First-principles data

Crystal  Space group  Case  Functional  Remark  Result
Rh2Si  Pnma  Co2Si-type structure, axes b < a < c, in tension along [010], other stresses relaxed  r²SCAN  past the first instability in r2SCAN  σ_true (tension, ε = 12.5%) 18.5 GPa; σ_true (tension, ε = 15%) 20.2 GPa; σ_true (tension, ε = 17.5%) 21.2 GPa; σ_true (tension, ε = 18.2%) 21.2 GPa; σ_true (tension, ε = 18.8%) 21.0 GPa; σ_true (tension, ε = 19.4%) 20.8 GPa
hexagonal MoSi2(10-11), Si-terminated, with one Si at 2.7 Å depth replaced by Ir  -  -  r2SCAN+rVV10 on rescaled rev-vdW-DF2 geometries  the same calculation in rev-vdW-DF2 missed its lab check on pure metals  energy to replace one silicon atom with iridium using the elemental solids as reservoirs 1.27 eV; E_segr from a like site at 4.5 Å depth to this site (negative if exothermic) -0.66 eV
gallium zinc oxide (amorphous, 1 Ga per 5 Zn)  -  Zn atom (with a share of the trapped electrons; neighbours O at 1.92 and 2.15 Å; nearest metal Zn at 2.45 Å; 2.73 Å from the defect) at interstitial H (charge -1; as a hydroxyl; nearest metals Ga at 2.4 Å, Zn at 2.6 Å, Zn at 2.7 Å, Zn at 2.8 Å and Zn at 2.8 Å)  HSE06 ΔSCF on r2SCAN geometries  not checked against measurements; a learned potential made the glass; metals trap two of the electrons, and in HSE06 such forms are almost never as stable as charge +1; includes a lasting rearrangement of the glass; without the cell's charged background, about 0.2 eV higher per unit of positive charge  Zn 2p core-level shift (CLS) from the mean Zn binding energy in the pristine film 0.05 eV
Ti atom inserted into amorphous Hf41Si11N48  -  relaxed from the largest voids, mean over sites  r²SCAN  a learned potential made the glass  Bader charge of Ti at rest 1.48 e; Ti Bader volume at the local minimum 10.4 Å3; magnetic moment on Ti at its relaxed site 0.2 μ_B; nearest-neighbor distance of Ti in the relaxed structure 2.00 Å
α-cristobalite SiO2(101) surface with 4.9 OCH3 groups per nm²  -  Cl atom (in CH3AlCl; bonded to Al) of reacted AlMe2Cl (split into CH3AlCl (on O) and C2H6 (with CH3 from the slab, with no bond to the surface)), coverage 0.61 per nm²  HSE06 ΔSCF on r2SCAN+rVV10 geometries  its lab check passed, but had no case like this; other products may be lower  Cl 2p3/2 core-level binding energy (CLBE, from the surface's pre-adsorption vacuum level, aligned to one measured peak) 203.28 eV
Pt  Fm-3m  Br at an interstitial site, most stable site, Br next to 4 Pt  r²SCAN  run without spin, though r2SCAN would give the crystal moments; rough, from a coarse k-mesh  Ω_rel 31.9 Å3
fluorinated wurtzite-phase ZnO(10-10) carrying 11.9 F/nm²  -  Cl atom (in BCl2; bonded to B; one of 2 alike) of reacted BCl3 (split into BCl2 (on O) and Cl (on Zn)), coverage 0.75 per nm²  HSE06 ΔSCF on r2SCAN+rVV10 geometries  not checked against measurements; the surface is metastable, as it has a lower form; other products may be lower  Cl 2p3/2 BE shift (reference: Cl attached to B in BCl3 vapor) -0.38 eV
bond scission in Al(CH3)3* to give Al(CH3)2* and CH3* on the NiAl(110) slab terminated by Al and Ni and precovered with nickel at 22.4 atoms/nm²  -  0.94 nm² cell  harmonic transition-state theory on r2SCAN+rVV10//rev-vdW-DF2  the same calculation in rev-vdW-DF2 missed its lab check on clean surfaces' barriers; may include the slab's own magnetism; an adsorbed state may be short-lived; the surface itself rearranges; the program warned about an electronic state; the layer rearranges into a lower form than its reference  log10 k_b (s⁻¹ per site, unit coverages) at 300 °C 8.2
Re  P6_3/mmc  vacancy-mediated migration of Na, on Re's site, paired with a vacancy of Re  r²SCAN  -  q_Bader(Na) at the transition state 0.73 e; transition-state sodium magnetic moment 0 μ_B; defect relaxation volume in the saddle-point configuration -0.2 Å3; nearest sodium-rhenium distance at the transition state 2.73 Å
Ni(CH2CHCH2)2 on δ-Ni2Si(100), Ni-terminated, in the b < a < c axis setting  -  -  rev-vdW-DF2  this method missed its lab check on binding energies  harmonic free energy of adsorption at 10 Pa and 200 °C -1.68 eV; harmonic free energy of adsorption at 10 Pa and 300 °C -1.40 eV; harmonic free energy of adsorption at 10 Pa and 400 °C -1.11 eV
HfB2  P6/mmm  AlB2-type structure, in tension along [2-1-10], other stresses relaxed  r²SCAN  not checked against measurements; in r2SCAN an instability sets in before the peak  engineering strain at the peak of the tensile stress–strain curve 25 %
oxygen interstitial close to the amorphous ZrO2/amorphous Al2O3 interface  -  5.3 Å into the amorphous ZrO2 from interface 1, bonded to 1 O + 2 Zr at charge +2, bonded to 3 Zr at charge -2, Fermi level at the VBM of amorphous ZrO2, against O2 molecules  HISS  one site in one model; the defect moves or rebonds away from this site; not checked against measurements  formation energy for a defect charge of +2 -2.63 eV
indium gallium oxide (amorphous, 2 In per 1 Ga)  -  O atom (neighbours Ga at 2.00 Å (which has 5 O), In at 2.03 Å (5 O), In at 2.22 Å (6 O); 2.71 Å from the defect) at an O vacancy (charge 0; the missing O was bonded to 2 In and 1 Ga; nearest metals In at 1.7 Å, Ga at 1.9 Å, In at 2.4 Å, In at 3.4 Å and In at 3.4 Å), 1 eV broadening, energy scale calibrated to ZnO's measured peak  LAK with a full core hole on r2SCAN geometries  not checked against measurements; a learned potential made the glass; it may ionize in a larger cell  peak absorption cross section at the oxygen K edge (1st peak out of 3) 0.74 Mb; σ_abs at O K-edge peak 2 of 3 0.95 Mb; oxygen K-edge X-ray absorption cross section at peak 3 of 3 0.29 Mb
2H-WS2 (P63/mmc) with Os on 4.17% of the W sites (7.7×10²⁰ cm⁻³)  -  bulk layered crystal, periodic array of neutral dopants, at the undoped r2SCAN+rVV10 lattice, site symmetry mm2, no spin-orbit coupling  HSE06 on r2SCAN+rVV10 geometries  not checked against measurements  K→H conduction valley energy at fraction 0.25 relative to the conduction band edge (undoped host) 0.122 eV; change on doping in the energy of the conduction valley at 0.25 of the way from K to H relative to the band edge 0.040 eV
monoclinic HfO2  -  Zr on the Hf site adjacent to Ba on the Hf site, charge -1, spin 1/2, about C1 symmetry, nucleus: Hf with 7 O at 2.04 to 2.21 Å, 2.16 Å from the atom with the most spin  HSE06  this charge is never the stable one  spin density integrated over the atom's Voronoi cell -0.007 electrons; atomic p spin population ρ_p (PAW sphere) -0.001 electrons; integrated d spin density inside the atomic PAW sphere -0.006 electrons
non-crystalline In–Ga–Zn oxide with [In]:[Ga]:[Zn] = 1:2:1  -  O atom (bonded to 3 Ga; 3.58 Å from the defect) at an O vacancy (charge 0; the missing O was bonded to 1 In and 2 Zn; nearest metals Zn at 1.6 Å, In at 1.6 Å, Zn at 1.9 Å, Ga at 3.4 Å and Ga at 3.6 Å)  r²SCAN  not checked against measurements; a learned potential made the glass; with the core hole its sign may differ  initial-state O 1s binding energy relative to the average for oxygen in the defect-free film 0.06 eV; initial-state contribution to the O 1s binding energy shift, referenced to the same atom with no defect present -0.03 eV
MoP  P-6m2  F trapped at a vacancy of P  PBEsol on rescaled r2SCAN geometries  not checked against measurements  base-10 logarithm of the number of vacancies per host atom needed to bind half of the fluorine atoms at 100 °C -41.5; base-10 logarithm of the number of vacancies per host atom needed to bind half of the fluorine atoms at 400 °C -23.6; base-10 logarithm of the number of vacancies per host atom needed to bind half of the fluorine atoms at 800 °C -15.3
parallel bilayer of CdI2-type CaBr2 sliding from AbC AbC to AbC BcA stacking  -  sites lettered from the bottom, anions in capitals  optB86b-vdW  not checked against measurements; sensitive to the choice of valence shells  interlayer binding energy (in AbC BcA stacking) 13.56 meV/Å²; sliding barrier relative to AbC BcA stacking 15.54 meV per unit cell; sliding barrier per area (out of AbC BcA stacking) 1.015 meV/Å²; barrier to interlayer sliding from the AbC AbC stacking order 14.85 meV per unit cell; peak interlayer shear stress (out of AbC BcA stacking) 211 MPa
gaseous Ta(CF3)Cl4  -  name: tetrachloro(trifluoromethyl)tantalum  binary-encounter-Bethe (BEB) theory on G0W0 levels//ωB97X-D3(BJ)  not checked against measurements  electron-impact TICS at 12 eV 0.0647 Å²; electron-impact TICS at 15 eV 1.83 Å²; electron-impact TICS at 20 eV 6.53 Å²; electron-impact TICS at 30 eV 13.6 Å²; electron-impact TICS at 50 eV 19.8 Å²; electron-impact TICS at 70 eV 21.6 Å²
one adsorbed Ni atom on a (111)-oriented Ag substrate compressed by 1.5% along both in-plane directions  -  -  r2SCAN+rVV10  not checked against measurements  minimum activation energy for surface diffusion by hopping 0.067 eV
MgZn3Se4  P-43m  Ca on Mg's site, an ordered alloy, with the pure elements as reservoirs  r2SCAN with HSE06 band edges  not checked against measurements  ΔH_f (E_F = E_VBM + E_g/2) -0.52 eV; equilibrium charge state for a mid-gap Fermi level 0.00 e
Si vacancy near the 4H-SiC/nitrided SiO2 interface, polar faces  -  5.8 Å into the 4H-SiC from interface 1, the Si face, (0001), of 4H-SiC against nitrided SiO2, at a site bonded to 4 C  HSE06  one site in one model; the defect moves or rebonds away from this site; includes a wider rearrangement of the stack; this method missed its lab check  E(+1/0) − E_V, with E_V of amorphous SiO2 4.45 eV; E_C − E_t (+1/0, a-SiO2) 3.02 eV
non-crystalline Al2O3 with 7.2 surface OH per nm²  -  reaction O-H* + Si2Cl6 → O-Si(SiCl3)Cl2* + HCl (first ligand exchange; SiCl3 = trichlorosilyl), 1.11 nm² cell  rev-vdW-DF2//r2SCAN+rVV10  r2SCAN+rVV10 missed its lab check on barriers; a higher saddle may lie on the way; one patch of a glass that a learned potential made; other bonds change too  energy barrier measured from the adsorbed state 0.16 eV; transition-state energy relative to the separated reactants -0.93 eV; E_a,rev (from adsorbed products) 0.56 eV; overall energy barrier including desorption (largest rise from any state to a later one) 0.40 eV
Al on the Si site at the tetragonal WSi2(110)/Si-terminated 3C-SiC(111) coincidence interface  -  one solute atom per 0.71 nm², matched at 4:9 surface cells, rotated by 0.2°, SiC strained by -1.7% and -2.5%  PBEsol  the same calculation in r2SCAN missed its lab check; an idealized interface, with no sites tried inside the SiC  Rice-Wang embrittlement energy per solute atom, signed negative for embrittlers and positive for cohesion enhancers, solute ending up on the WSi2 fracture surface -0.21 eV
Ta5N6  P6_3/mcm  Bi at an interstitial site  r²SCAN  not checked against measurements; the ideal crystal is unstable in this method; it pushes an atom of Ta off its site  E_sol(Bi) vs. bulk Bi 8.07 eV
clean anatase TiO2(101)  -  top Ti atom (originally bonded to 5 O) carrying 3 CH3COO (the surface has 3 H on its O atoms), 1.55 nm² cell  r2SCAN+rVV10  a state may be metastable  net Bader charge on the Ti atom 2.36 e; total Bader charge of the ligands -1.97 e; distance the Ti atom is displaced outwards 0.32 Å; shortest Ti-surface bond distance, d_min 1.90 Å; number of remaining Ti–surface bonds 4
indium zinc oxide (amorphous, 1 In per 5 Zn)  -  Zn atom (bonded to 4 O; 2.81 Å from the defect) at an O vacancy holding one H (charge +1; as H on metal; the missing O was bonded to 2 In and 2 Zn; nearest metals Zn at 2.0 Å, In at 2.2 Å, Zn at 2.3 Å, In at 2.4 Å and In at 2.8 Å)  r²SCAN  such values missed their lab check; a learned potential made the glass  QCC C_Q for Zn-67 -19.1 MHz; electric field gradient asymmetry parameter 0.31
monoclinic ZrO2  P21/c  C on O's site next to Y on Zr's site, charge 0, spin 1/2, on the O site with 3 Zr at a mean 2.09 Å, about C1 symmetry, nucleus: O with 3 Zr at 2.07 to 2.10 Å, 2.77 Å from the atom with the most spin  DD-PBE0 on HSE06 geometries  -  ¹⁷O A_iso -12.5 MHz; uniaxial hyperfine constant b of the oxygen-17 nucleus (A∥ = a + 2b) -4.32 MHz; C_Q(¹⁷O) -0.84 MHz; spin density integrated over the atom's Voronoi cell 0.029 electrons
near-interface C_O in an a-HfO2/a-InGaZnO4 stack  -  3.7 Å into the amorphous InGaZnO4 from interface 2  HISS  one site in one model; one charge is only metastable; includes a wider rearrangement of the stack; an unsure charge correction; the same calculation in HSE06 missed its lab check  E(+6/+5) − E_V, with E_V of amorphous InGaZnO4 4.99 eV
cubic Y2O3  -  Zr on the Y site adjacent to Ca on the Y site, charge -1, spin 1/2, on the Y site with 6 O at a mean 2.28 Å and the Y site with 6 O at a mean 2.28 Å, about C1 symmetry, nucleus: Ca with 6 O at 2.35 to 2.44 Å, part of the defect, 3.57 Å from the atom with the most spin  DD-PBE0 on HSE06 geometries  the isotropic part lacks core polarization  a_iso for calcium-43 -0.42 MHz; anisotropic ⁴³Ca hyperfine constant b (A∥ = a + 2b) -0.04 MHz
4H-SiC  -  Pd on the C site, 4H polytype, hexagonal (h) C site, neutral, 1e20 defects/cm³  HSE06 (partly with r2SCAN force constants) + T-matrix and Boltzmann transport  the same calculation in r2SCAN missed its lab check; from a small supercell, whose images affect the defect strongly  mean phonon relaxation rate due to defect scattering at 2 THz 2.2 ns⁻¹; mean phonon relaxation rate due to defect scattering at 3 THz 96 ns⁻¹; mean phonon relaxation rate due to defect scattering at 4 THz 240 ns⁻¹; mean phonon relaxation rate due to defect scattering at 6 THz 81 ns⁻¹; mean phonon relaxation rate due to defect scattering at 8 THz 120 ns⁻¹; mean phonon relaxation rate due to defect scattering at 12 THz 140 ns⁻¹
non-crystalline In–Ga–Zn oxide with [In]:[Ga]:[Zn] = 2:1:3  -  In atom (bonded to 5 O; to 6 O without the defect; 2.20 Å from the defect) at an O vacancy holding one H (charge -1; as H on metal; the missing O was bonded to 2 In, 1 Ga and 1 Zn; nearest metals In at 1.8 Å, In at 2.2 Å, Ga at 2.4 Å, Zn at 2.8 Å and Zn at 3.4 Å)  LAK on r2SCAN geometries  such values missed their lab check, which had only other elements; a learned potential made the glass; it may ionize in a larger cell; metals trap two of the electrons, and in HSE06 such forms are almost never as stable as charge +1; includes a lasting rearrangement of the glass  C_Q(¹¹⁵In) 229 MHz